Calculated properties

compound; system; functional; remark; result
Ru(0001) clean surface; reaction MoCl5 → MoCl4* + Cl* (dissociative adsorption), 1.01 nm² supercell; transition-state theory on r2SCAN+rVV10; this method missed its lab check on barriers; "log10 of the rate coefficient in s⁻¹ for crossing the barrier out of the adsorbed state at 100 °C 11.0; log10 of the rate coefficient in s⁻¹ for crossing the barrier out of the adsorbed state at 200 °C 11.4; log10 of the rate coefficient in s⁻¹ for crossing the barrier out of the adsorbed state at 300 °C 11.7; log10 of the rate coefficient in s⁻¹ for crossing the barrier out of the adsorbed state at 400 °C 11.9"
H-passivated Si(100)-(2×1), each dimer atom bonded to one H; reaction Si-H* + MoCl5 → Si-MoCl4* + HCl (ligand exchange on a hydrogen-ended surface), 1.18 nm² supercell; transition-state theory on r2SCAN+rVV10; not checked against measurements; "log10 of the rate coefficient in s⁻¹ for crossing the barrier out of the adsorbed state at 300 °C 6.7; log10 of the rate coefficient in s⁻¹ for crossing the barrier out of the adsorbed state at 400 °C 7.6"
Ge(110) surface with each topmost Ge atom bonded to one H atom; etch step (*Ge)(*GeH)2GeH + HF(g) + NH3(g) → (*Ge)(*GeH)2GeF + H2(g) + NH3(g) (HF replacing H, with NH3 as the proton's relay), cell area 1.36 nm²; transition-state theory on rev-vdW-DF2//r2SCAN+rVV10; r2SCAN+rVV10 missed its lab check on barriers; "common logarithm of the rate coefficient in s⁻¹ for crossing the barrier from the adsorbed state at 25 °C -8.8; common logarithm of the rate coefficient in s⁻¹ for crossing the barrier from the adsorbed state at 250 °C 0.0; common logarithm of the rate coefficient in s⁻¹ for crossing the barrier from the adsorbed state at 600 °C 4.6"
hydroxylated (101) surface of α-cristobalite SiO2, 4.9 OH nm⁻², all single silanols; "reaction O-MoCl4* + H2O + H2O → O-MoCl3(OH)* + HCl + H2O (co-reactant's ligand exchange; following O-H* + MoCl5 → O-MoCl4* + HCl; the grafted Mo is bonded to one O of the surface), 1.63 nm² supercell"; transition-state theory on HSE06-D3(BJ)//r2SCAN+rVV10 with a CCSD(T) cluster correction; "r2SCAN+rVV10 missed its lab check on barriers; the products lie above the transition state; the saddle may be that of another motion"; "lg(k/s⁻¹), intermediate → TS, at 100 °C 4.6; lg(k/s⁻¹), intermediate → TS, at 200 °C 6.7; lg(k/s⁻¹), intermediate → TS, at 300 °C 8.1; lg(k/s⁻¹), intermediate → TS, at 400 °C 9.1"
non-crystalline HfO2 with 6.7 F atoms per square nanometre; etch step *HfF5 + *O + HF(g) + H2O(g) → *HfF5-F + *O-H + H2O(g) (HF splitting its H-F bond over HfF5 and O, with H2O as the proton's relay), at a site where one Hf atom starts bonded to F at 1.89, F at 2.06, F at 2.09, F at 2.15, F at 2.16, O at 1.96 Å, 1.19 nm² cell; transition-state theory on HSE06-D3(BJ)//r2SCAN+rVV10; "not checked against measurements; a barrierless path may exist; a higher saddle may lie on the way; a lower path may exist; one patch of a glass that a learned potential made; one site of one small amorphous model; the products lie above the transition state; the saddle may be that of another motion; the surface is metastable, as it has a lower form"; "log10 of the unimolecular rate constant in s⁻¹ at 25 °C, adsorbed state to transition state -1.9; log10 of the unimolecular rate constant in s⁻¹ at 250 °C, adsorbed state to transition state 4.8; log10 of the unimolecular rate constant in s⁻¹ at 600 °C, adsorbed state to transition state 8.4"
amorphous Si3N4 with 4.3 F and 4.3 NH per nm²; "etch step (*N)SiF3 + HF(g) + HF(g) → *NH + HF(g) + SiF4(g) (HF breaking the last Si-N back bond, with a second HF as the proton's relay; once the site has reacted with 2 HF), at the Si that starts bonded to F at 1.57, F at 1.57, F at 1.58 and N at 1.68 Å, whose 1.68 Å bond breaks, 1.16 nm² cell"; transition-state theory on rev-vdW-DF2//r2SCAN+rVV10; "r2SCAN+rVV10 missed its lab check on barriers; a higher saddle may lie on the way; a lower adsorbed state, with the proton already passed, may exist; its edge-sharing tetrahedra may be unusually reactive; one patch of a glass that a learned potential made; one site of one small amorphous model; the reference surface relaxed to a lower form; the surface is metastable, as it has a lower form"; "common logarithm of the rate coefficient in s⁻¹ for crossing the barrier from the adsorbed state at 25 °C -4.3; common logarithm of the rate coefficient in s⁻¹ for crossing the barrier from the adsorbed state at 250 °C 2.2; common logarithm of the rate coefficient in s⁻¹ for crossing the barrier from the adsorbed state at 600 °C 5.6"
hydroxylated α-Al2O3(0001), with 15.3 bridging OH per nm²; reaction O-H* + SiH2(NHtBu)2 → O-SiH2(NHtBu)* + tBuNH2 (first ligand exchange), 1.37 nm² cell; transition-state theory on ωB97M-V//r2SCAN+rVV10; "r2SCAN+rVV10 missed its lab check on barriers; a higher saddle may lie on the way"; "log10 of the rate coefficient in s⁻¹ for crossing the barrier out of the adsorbed state at 100 °C -2.1; log10 of the rate coefficient in s⁻¹ for crossing the barrier out of the adsorbed state at 200 °C 0.9; log10 of the rate coefficient in s⁻¹ for crossing the barrier out of the adsorbed state at 300 °C 2.9; log10 of the rate coefficient in s⁻¹ for crossing the barrier out of the adsorbed state at 400 °C 4.2"
fluorinated anatase TiO2(101), with 5.2 terminal F and 5.2 bridging F per nm²; etch step *TiF2 + *O + HF(g) + HF(g) → *TiF2-F + *O-H + HF(g) (HF splitting its H-F bond over TiF2 and O, with a second HF as the proton's relay), cell area 1.16 nm²; transition-state theory on HSE06-D3(BJ)//r2SCAN+rVV10; not checked against measurements; "common logarithm of the rate coefficient in s⁻¹ for crossing the barrier from the adsorbed state at 25 °C -12.0; common logarithm of the rate coefficient in s⁻¹ for crossing the barrier from the adsorbed state at 250 °C -2.2; common logarithm of the rate coefficient in s⁻¹ for crossing the barrier from the adsorbed state at 600 °C 2.9"